Task: estimate the ωB97M(2)//PBE0-D3(BJ) result for the gas-phase reaction InCl2(NEtMe) → InHCl2 + MeN=CHMe (remark: not checked against measurements).
Answer: reaction enthalpy at 298 K 81.1 kJ/mol

Task: estimate the r2SCAN result for an O atom (bonded to 2 In and 2 Zn; 2.90 Å from the defect) (the higher in shift of 2 such) at an O vacancy holding two H (charge 0; as two H on metals; the missing O was bonded to 4 In; nearest metals In at 2.1 Å, In at 2.1 Å, In at 2.3 Å, In at 2.5 Å and In at 3.5 Å) in amorphous In-Zn oxide (In:Zn = 1:1) (remark: not checked against measurements; a learned potential made the glass; includes a lasting rearrangement of the glass; with the core hole its sign may differ).
Answer: initial-state O 1s binding-energy shift (relative to its element's mean in the defect-free film) 0.14 eV and initial-state O 1s binding-energy shift (relative to the same atom without the defect) -0.10 eV

Task: estimate the r²SCAN ΔSCF on r²SCAN+rVV10 geometries result for a C atom (in CH3; bonded to 3 H, and to Al of the surface) of the adsorbed product of the step SiMe3* → SiMe2* + Me* (earlier: SiMe3(NMe2) dissociates at its bond to NMe2) on clean Al(111) (coverage 0.91 per nm²) (remark: not checked against measurements; the product may have lower forms).
Answer: core-level C 1s binding-energy shift (relative to C bonded to 3 H and Si in gaseous SiMe3(NMe2), after adding the adsorbate-free surface's work function) -2.15 eV, initial-state part of the C 1s shift (relative to C bonded to 3 H and Si in gaseous SiMe3(NMe2), after adding the adsorbate-free surface's work function) 0.00 eV and final-state (screening) part of the C 1s shift (relative to C bonded to 3 H and Si in gaseous SiMe3(NMe2), after adding the adsorbate-free surface's work function) -2.15 eV

Task: estimate the LDA result for wz-AlN containing compensating V_cation (2.08% of cation sites) and V_N (2.08% of N sites) (stress-free, Al47N47 cell).
Answer: static permittivity perpendicular to c (at fixed strain) 8.21 and static permittivity along c (at fixed strain) 10.35

Q: What does ωB97M-V//PBE0-D3(BJ) give for the gas-phase reaction MoOBr2 → MoBr2 + O (remark: not checked against measurements)?
A: The reaction enthalpy at 298 K is 632.2 kJ/mol.

Q: What does HSE06 give for vacancy-compensated Ga-doped Hf0.5Zr0.5O2 (monoclinic, P21/c) with 6.25% Ga on cation sites and 1.56% vacancies on O sites (stress-free, one quasi-random Hf15Zr15Ga2O63 cell) (remark: not checked against measurements)?
A: The shortest edge of the pseudocubic cell is 5.137 Å, the middle edge of the pseudocubic cell is 5.157 Å and the longest edge of the pseudocubic cell is 5.317 Å.

Q: What does rev-vdW-DF2 give for the reaction Ru(cyclo[CH2CHCHCHCHCH])(C6H6)* → Ru(C6H6)* + cyclo[CH2CHCHCHCHCH]* on Ru/Si-terminated CsCl-type RuSi(110) (remark: this method missed its lab check)?
A: The activation barrier from the adsorbed reactant is 1.06 eV.

Q: What does r²SCAN with HSE06 band edges give for S on O's site in HfZrO4 [P-1] (an ordered alloy, on the 2i site with 1 Hf + 2 Zr + 1 O neighbours at a mean 2.20 Å)?
A: The zero phonon line (electron capture at charge +2) is 3.02 eV, the relaxation energy (electron capture at charge +2) is 2.04 eV, the mean phonon energy (electron capture at charge +2) is 45 meV, the lower bound on the Huang Rhys factor (electron capture at charge +2) is 45.5, the classical barrier to nonradiative capture (electron capture at charge +2) is 0.12 eV and the emission width at 300 K (electron capture at charge +2) is 0.85 eV.

Q: What does rev-vdW-DF2//r²SCAN+rVV10 give for the reaction Ge2H5* → GeH2* + GeH3* (decomposition of an adsorbed fragment; the group's GeH3 moves to a surface Ge atom that is three or more bonds from its site, and its Ge atom bonds to a surface Ge atom that is bonded to its site) at the two atoms of one dimer (Ge-Ge2H5 and Ge-H) on otherwise clean Si(001)-2×1, with its top layer of Ge (2.36 nm² cell) (remark: not checked against measurements)?
A: The reaction energy (to the product, at the best site found) is -0.35 eV.

Q: What does RPBE//r²SCAN+rVV10 give for the reaction MoCl3* → MoCl2* + Cl* (further dissociation; following MoCl5 → MoCl4* + Cl* and then MoCl4* → MoCl3* + Cl*; the grafted Mo is bonded to four Ru of the surface) on clean Ru(0001) (1.01 nm² cell) (remark: not checked against measurements; other bonds change too)?
A: The activation barrier (from the start of the path) is 0.03 eV and the reverse barrier is 0.85 eV.

Task: estimate the ωB97M-V//ωB97X-D3(BJ) result for the gas-phase dissociative electron attachment e⁻ + CoMe2 → CoMe⁻ + CH3 (remark: not checked against measurements; a ground state's spin is unsure).
Answer: thermochemical threshold energy at 0 K 1.59 eV

Q: What does optB88-vdW//rev-vdW-DF2 give for C2H5* + O* → C2H4* + OH* on Ir(111) (remark: the same calculation in rev-vdW-DF2 missed its lab check)?
A: The activation barrier from the separately adsorbed reactants is 1.29 eV.

Q: What does r2SCAN give for N on Se's site next to a vacancy of Se in 2H-WSe2 [P63/mmc] (2H polytype, at the measured lattice, charge +1) (remark: such values missed their lab check, which had only other elements)?
A: The initial-state W 4f binding-energy shift from the perfect crystal (mean over 3 atoms 1.9 Å from the defect's centre) is 0.73 eV, the initial-state Se 3d binding-energy shift from the perfect crystal (mean over 6 atoms 3.6 Å from the defect's centre) is 0.52 eV and the initial-state Se 3d binding-energy shift from the perfect crystal (mean over 6 atoms 3.7 Å from the defect's centre) is 0.44 eV.

Task: estimate the HSE06 result for Sn on Si's site next to Zn on Si's site in diamond cubic Si [Fd-3m] (charge -1, spin 1/2, about C3v symmetry, nucleus: Zn with 3 Si at 2.33 to 2.34 Å and 1 Sn at 2.66 Å, part of the defect, 2.66 Å from the atom with the most spin) (remark: the isotropic part lacks core polarization).
Answer: principal ⁶⁷Zn hyperfine value (smallest in size) -2.18 MHz, principal ⁶⁷Zn hyperfine value (middle in size) -2.18 MHz and principal ⁶⁷Zn hyperfine value (largest in size) 28.2 MHz

Q: What does harmonic transition-state theory on RPBE//rev-vdW-DF2 give for the dissociation of Al(N(CH3)2)F* into AlF* and N(CH3)2* on Al/Ni-terminated NiAl(110)?
A: The log10 of the forward rate constant in s⁻¹ (200 °C) is 0.4, the log10 of the forward rate constant in s⁻¹ (300 °C) is 2.6, the log10 of the forward rate constant in s⁻¹ (400 °C) is 4.0 and the log10 of the backward rate constant in s⁻¹ (300 °C, per site at unit coverages) is 10.1.

Q: What does r²SCAN+rVV10 give for the reaction Si-OH + HCl → Si-Cl + H2O of one molecule with one Si-OH bond in amorphous SiO2 with one OH group per six Si atoms (Si36O75H6 model) (at one 1.62 Å bond picked for a low transition state, with the attacked Si bonded to 4 O, and the leaving O to 1 H and 1 Si at an angle of 118° to the bond) (remark: not checked against measurements; the glass is a bond-switching model)?
A: The energy of the molecule beside the bond before it reacts (relative to the free gas and the empty glass) is -0.53 eV.

Task: estimate the ωB97M-V//ωB97X-D3(BJ) result for the gas-phase reaction Si(CH3)3(OCH3) + cyclo[OSiH2OSiH2OSiH2OSiH2] → Si(CH3)3(OSiH2OSiH2OSiH2OSiH2OCH3) (second reactant: a molecular model of a siloxane ring of four Si; surface modeled: silica) (remark: not checked against measurements).
Answer: reaction enthalpy at 298 K -30.4 kJ/mol, Gibbs energy of reaction at 100 °C and 1 bar 36.1 kJ/mol, Gibbs energy of reaction at 200 °C and 1 bar 54.5 kJ/mol, Gibbs energy of reaction at 300 °C and 1 bar 72.9 kJ/mol and Gibbs energy of reaction at 400 °C and 1 bar 91.1 kJ/mol

Task: estimate the r²SCAN+rVV10//rev-vdW-DF2 result for the reaction TiBr* → Ti* + Br* on Si-terminated C54-TiSi2(111) precovered with 8.8 Si per nm² (1.36 nm² cell) (remark: this method puts whole depositions too far uphill).
Answer: reaction energy (each species adsorbed separately) 0.80 eV

Task: estimate the scalar-relativistic MP2 result for a neutral Ir atom interacting with a second neutral Ir atom in vacuum (lowest electronic state found, classical scattering by the repulsive part of the potential, by centre-of-mass energy) (remark: not checked against measurements; less sure, as one determinant describes the pair poorly; far from CCSD(T), as second order isn't enough).
Answer: momentum-transfer cross section (at 100 eV) 5.24 Å² and momentum-transfer cross section (at 300 eV) 3.65 Å²

Q: What does r²SCAN+rVV10 give for isopropoxodimethylaluminium adsorbed on a-HfO2 slab with 6.7 surface OH per nm² (1.19 nm² cell) (remark: not checked against measurements; includes a rearrangement of the surface; one patch of a glass that a learned potential made)?
A: The molecular adsorption energy (negative if bound) is -2.75 eV.

Q: What does r²SCAN ΔSCF on r²SCAN+rVV10 geometries give for a C atom (in CH3O3S; bonded to 3 H and S) of reacted MeSO3H (split into CH3O3S (on Mo) and H (on O)) on (110) surface of molybdenum with a 2×1 superstructure of oxygen in threefold hollows at half-monolayer coverage (coverage 0.89 per nm²) (remark: not checked against measurements; other products may be lower)?
A: The initial-state part of the C 1s shift (relative to C bonded to 3 H and S in gaseous MeSO3H, after adding the adsorbate-free surface's work function) is 0.95 eV.

Q: What does LAK ΔSCF on r²SCAN geometries give for the O atom (of those within 4 Å) whose 1s level changes most at an O vacancy (charge +2) in amorphous In-Ga oxide (In:Ga = 1:2) (remark: not checked against measurements; a learned potential made the glass; without the cell's charged background, about 0.2 eV higher per unit of positive charge; some sites include a lasting rearrangement of the glass)?
A: The core-level O 1s binding-energy shift (relative to its element's mean in the defect-free film, mean over 8 sites) is 0.48 eV, the core-level O 1s binding-energy shift (relative to its element's mean in the defect-free film, lowest of 8 sites) is -0.51 eV, the core-level O 1s binding-energy shift (relative to its element's mean in the defect-free film, highest of 8 sites) is 1.14 eV, the core-level O 1s binding-energy shift (relative to its element's mean in the defect-free film, mean over the 3 sites where it's bonded to 2 In and 2 Ga) is 0.47 eV and the core-level O 1s binding-energy shift (relative to its element's mean in the defect-free film, mean over the 3 sites where it's bonded to 1 In and 2 Ga) is 0.60 eV.

Q: What does scalar-relativistic CCSD(T) give for a pair of neutral Sc and Cs atoms in vacuum (lowest electronic state found, head-on collision, by centre-of-mass energy) (remark: not checked against measurements)?
A: The distance of closest approach (at 1000 eV) is 0.614 Å and the distance of closest approach (at 3000 eV) is 0.427 Å.

Q: What does B2GP-PLYP-D3(BJ)//ωB97X-D3(BJ) give for gaseous AlF2Cl (name: chlorodifluoroaluminium) (remark: not checked against measurements)?
A: The vertical electron affinity is 0.13 eV, the adiabatic electron affinity is 1.07 eV and the anion vertical detachment energy is 2.33 eV.